HSE gives a silicon vacancy neighboring substitutional antimony on the silicon site in zinc-blende SiC (in the lowest form on its migration path) (remark: not checked against measurements) an algebraically smallest eigenvalue of P_ij, the elastic dipole tensor, in the 0 charge state (positive if the crystal expands) of -24.5 eV, a median of the three elastic dipole tensor eigenvalues for the defect with charge 0 (positive when the crystal tends to expand) of 4.7 eV and a P_1 in the 0 charge state (elastic dipole principal values ordered P_1 ≥ P_2 ≥ P_3, positive for dilatation of the crystal) of 13.4 eV. DD-r2SCAN predicts that substitutional lutetium on the hafnium site neighboring substitutional carbon on the oxygen site in monoclinic HfO2 (in its lowest form at each charge) (remark: not checked against measurements) has a lowest eigenvalue of the elastic dipole tensor in charge state +3, with the Fermi level at the VBM (positive for lattice expansion) of 4.1 eV, an intermediate principal value of the elastic dipole tensor (positive = expansive) for charge state +3, Fermi level at the VBM of 13.7 eV and a largest principal value of the elastic dipole tensor in charge state +3 with the Fermi level at the VBM (positive for lattice expansion) of 22.3 eV. DD-r2SCAN gives Hf on Y's site next to Si on Y's site in cubic Y2O3 (space group Ia-3) (in its lowest form at each charge) (remark: not checked against measurements) an algebraically smallest eigenvalue of P_ij, the elastic dipole tensor, in the 0 charge state (positive if the crystal expands) of -18.6 eV, a median of the three elastic dipole tensor eigenvalues for the defect with charge 0 (positive when the crystal tends to expand) of -12.3 eV and a P_1 in the 0 charge state (elastic dipole principal values ordered P_1 ≥ P_2 ≥ P_3, positive for dilatation of the crystal) of 0.8 eV. HSE gives Ge on Ga's site next to Zn on Ga's site in wurtzite GaN (space group P63mc) (in its lowest form at each charge) (remark: not checked against measurements) an algebraically smallest eigenvalue of P_ij, the elastic dipole tensor, in the 0 charge state (positive if the crystal expands) of 0.2 eV, a median of the three elastic dipole tensor eigenvalues for the defect with charge 0 (positive when the crystal tends to expand) of 0.4 eV and a P_1 in the 0 charge state (elastic dipole principal values ordered P_1 ≥ P_2 ≥ P_3, positive for dilatation of the crystal) of 0.9 eV. DD-r2SCAN predicts that substitutional silicon on the aluminum site neighboring substitutional nitrogen on the oxygen site in theta-Al2O3 (in its lowest form at each charge) (remark: the pair may not be bound; not checked against measurements) has a lowest eigenvalue of the elastic dipole tensor in charge state +2, with the Fermi level at the VBM (positive for lattice expansion) of -12.7 eV, an intermediate principal value of the elastic dipole tensor (positive = expansive) for charge state +2, Fermi level at the VBM of 5.9 eV and a largest principal value of the elastic dipole tensor in charge state +2 with the Fermi level at the VBM (positive for lattice expansion) of 11.5 eV. r²SCAN gives substitutional zinc on the aluminum site neighboring substitutional titanium on the aluminum site in wurtzite AlN (in its lowest form at each charge) (remark: not checked against measurements) a lowest eigenvalue of the elastic dipole tensor in charge state +1, with the Fermi level at the VBM (positive for lattice expansion) of 7.1 eV, an intermediate principal value of the elastic dipole tensor (positive = expansive) for charge state +1, Fermi level at the VBM of 8.3 eV and a largest principal value of the elastic dipole tensor in charge state +1 with the Fermi level at the VBM (positive for lattice expansion) of 8.9 eV. r²SCAN predicts that substitutional chromium on the indium site in ZB InP (in its lowest form at each charge) has an algebraically smallest eigenvalue of P_ij, the elastic dipole tensor, in the 0 charge state (positive if the crystal expands) of -7.3 eV, a median of the three elastic dipole tensor eigenvalues for the defect with charge 0 (positive when the crystal tends to expand) of -6.8 eV and a P_1 in the 0 charge state (elastic dipole principal values ordered P_1 ≥ P_2 ≥ P_3, positive for dilatation of the crystal) of -1.7 eV. r²SCAN predicts that a zinc substitutional neighboring an aluminum substitutional in Si-I (in its lowest form at each charge) has a lowest eigenvalue of the elastic dipole tensor in charge state -1, with the Fermi level at the VBM (positive for lattice expansion) of -5.5 eV, an intermediate principal value of the elastic dipole tensor (positive = expansive) for charge state -1, Fermi level at the VBM of 8.9 eV and a largest principal value of the elastic dipole tensor in charge state -1 with the Fermi level at the VBM (positive for lattice expansion) of 8.9 eV. HSE gives substitutional sulfur on the nitrogen site neighboring substitutional oxygen on the nitrogen site in BN (space group F-43m) (in its lowest form at each charge) (remark: the pair may not be bound; not checked against measurements) a lowest eigenvalue of the elastic dipole tensor in charge state +2, with the Fermi level at the VBM (positive for lattice expansion) of 23.8 eV, an intermediate principal value of the elastic dipole tensor (positive = expansive) for charge state +2, Fermi level at the VBM of 26.0 eV and a largest principal value of the elastic dipole tensor in charge state +2 with the Fermi level at the VBM (positive for lattice expansion) of 26.5 eV. r²SCAN gives Be on C's site next to Sn on C's site in C (space group Fd-3m) (in its lowest form at each charge) a lowest eigenvalue of the elastic dipole tensor in charge state +1, with the Fermi level at the VBM (positive for lattice expansion) of 23.3 eV, an intermediate principal value of the elastic dipole tensor (positive = expansive) for charge state +1, Fermi level at the VBM of 51.1 eV and a largest principal value of the elastic dipole tensor in charge state +1 with the Fermi level at the VBM (positive for lattice expansion) of 58.9 eV. HSE gives a germanium vacancy neighboring substitutional hafnium on the germanium site in argutite (GeO2) (in the lowest form on its migration path) (remark: a rival form or path lies close; not checked against measurements) a lowest eigenvalue of the elastic dipole tensor in charge state -4, with the Fermi level at the VBM (positive for lattice expansion) of 22.2 eV, an intermediate principal value of the elastic dipole tensor (positive = expansive) for charge state -4, Fermi level at the VBM of 33.0 eV and a largest principal value of the elastic dipole tensor in charge state -4 with the Fermi level at the VBM (positive for lattice expansion) of 36.2 eV. HSE predicts that an oxygen vacancy neighboring substitutional scandium on the zirconium site in monoclinic ZrO2 (space group P2_1/c) (in its lowest form at each charge) (remark: the supercell may bias an open shell's anisotropy; not checked against measurements) has an algebraically smallest eigenvalue of P_ij, the elastic dipole tensor, in the 0 charge state (positive if the crystal expands) of -4.7 eV, a median of the three elastic dipole tensor eigenvalues for the defect with charge 0 (positive when the crystal tends to expand) of -2.8 eV and a P_1 in the 0 charge state (elastic dipole principal values ordered P_1 ≥ P_2 ≥ P_3, positive for dilatation of the crystal) of -0.4 eV. r²SCAN predicts that substitutional tellurium on the phosphorus site neighboring substitutional silicon on the gallium site in zinc-blende GaP (in its lowest form at each charge) (remark: not checked against measurements) has an algebraically smallest eigenvalue of P_ij, the elastic dipole tensor, in the 0 charge state (positive if the crystal expands) of 5.7 eV, a median of the three elastic dipole tensor eigenvalues for the defect with charge 0 (positive when the crystal tends to expand) of 5.7 eV and a P_1 in the 0 charge state (elastic dipole principal values ordered P_1 ≥ P_2 ≥ P_3, positive for dilatation of the crystal) of 9.9 eV. DD-r2SCAN gives a silicon vacancy in sinoite (Si2N2O) (in its lowest form at each charge) (remark: not checked against measurements) an algebraically smallest eigenvalue of P_ij, the elastic dipole tensor, in the 0 charge state (positive if the crystal expands) of -29.1 eV, a median of the three elastic dipole tensor eigenvalues for the defect with charge 0 (positive when the crystal tends to expand) of -5.2 eV and a P_1 in the 0 charge state (elastic dipole principal values ordered P_1 ≥ P_2 ≥ P_3, positive for dilatation of the crystal) of 10.1 eV. DD-r2SCAN predicts that an indium substitutional neighboring a carbon substitutional in Ge-I (in its lowest form at each charge) has a lowest eigenvalue of the elastic dipole tensor in charge state -1, with the Fermi level at the VBM (positive for lattice expansion) of -7.9 eV, an intermediate principal value of the elastic dipole tensor (positive = expansive) for charge state -1, Fermi level at the VBM of -7.9 eV and a largest principal value of the elastic dipole tensor in charge state -1 with the Fermi level at the VBM (positive for lattice expansion) of -6.1 eV. r²SCAN predicts that substitutional copper on the gallium site neighboring an arsenic-on-gallium antisite in cubic GaAs (in its lowest form at each charge) has a lowest eigenvalue of the elastic dipole tensor in charge state +1, with the Fermi level at the VBM (positive for lattice expansion) of -4.4 eV, an intermediate principal value of the elastic dipole tensor (positive = expansive) for charge state +1, Fermi level at the VBM of 1.3 eV and a largest principal value of the elastic dipole tensor in charge state +1 with the Fermi level at the VBM (positive for lattice expansion) of 2.2 eV. HSE predicts that F on O's site next to Y on Hf's site in HfZrO4 (space group Pc) (an ordered alloy, in its lowest form at each charge) (remark: not checked against measurements) has an algebraically smallest eigenvalue of P_ij, the elastic dipole tensor, in the 0 charge state (positive if the crystal expands) of 6.4 eV, a median of the three elastic dipole tensor eigenvalues for the defect with charge 0 (positive when the crystal tends to expand) of 8.4 eV and a P_1 in the 0 charge state (elastic dipole principal values ordered P_1 ≥ P_2 ≥ P_3, positive for dilatation of the crystal) of 12.5 eV. DD-r2SCAN gives F on O's site next to Zn on In's site in bixbyite In2O3 (space group Ia-3) (in its lowest form at each charge) (remark: the supercell may bias an open shell's anisotropy; not checked against measurements) a lowest eigenvalue of the elastic dipole tensor in charge state +1, with the Fermi level at the VBM (positive for lattice expansion) of -6.9 eV, an intermediate principal value of the elastic dipole tensor (positive = expansive) for charge state +1, Fermi level at the VBM of -1.1 eV and a largest principal value of the elastic dipole tensor in charge state +1 with the Fermi level at the VBM (positive for lattice expansion) of 0.5 eV. r²SCAN predicts that hydrogen at an interstitial site neighboring substitutional tin on the silicon site in alpha-quartz SiO2 (space group P3_221) (in its lowest form at each charge) (remark: not checked against measurements) has a lowest eigenvalue of the elastic dipole tensor in charge state +1, with the Fermi level at the VBM (positive for lattice expansion) of -1.0 eV, an intermediate principal value of the elastic dipole tensor (positive = expansive) for charge state +1, Fermi level at the VBM of 2.1 eV and a largest principal value of the elastic dipole tensor in charge state +1 with the Fermi level at the VBM (positive for lattice expansion) of 6.3 eV. DD-r2SCAN gives F on O's site next to Si on Hf's site in HfSiO4 (space group I41/amd) (in its lowest form at each charge) (remark: the supercell may bias an open shell's anisotropy; not checked against measurements) an algebraically smallest eigenvalue of P_ij, the elastic dipole tensor, in the 0 charge state (positive if the crystal expands) of -2.0 eV, a median of the three elastic dipole tensor eigenvalues for the defect with charge 0 (positive when the crystal tends to expand) of 6.1 eV and a P_1 in the 0 charge state (elastic dipole principal values ordered P_1 ≥ P_2 ≥ P_3, positive for dilatation of the crystal) of 6.8 eV. HSE predicts that Be on Ga's site next to Si on Ga's site in β-Ga2O3 (space group C2/m) (in its lowest form at each charge) (remark: not checked against measurements) has an algebraically smallest eigenvalue of P_ij, the elastic dipole tensor, in the 0 charge state (positive if the crystal expands) of -17.1 eV, a median of the three elastic dipole tensor eigenvalues for the defect with charge 0 (positive when the crystal tends to expand) of -15.6 eV and a P_1 in the 0 charge state (elastic dipole principal values ordered P_1 ≥ P_2 ≥ P_3, positive for dilatation of the crystal) of -11.3 eV.